r2SCAN+rVV10 gives the (001) CsNbWO$_5$F$_2$ surface in P2$_1$ (remark: may be polar) a surface energy of 1.17 J/m2.

r2SCAN predicts that the (121) Mg$_5$FeSiO$_8$ surface in Immm (remark: may be polar) has a surface energy of 1.77 J/m2.

r2SCAN predicts that the (103) surface of LuSc2Ge3 in Cmcm has a surface energy of 1.09 J/m2.

r2SCAN gives the (110) BeCdGe$_2$As$_4$ surface in Pc (remark: may be polar) a surface energy of 0.63 J/m2.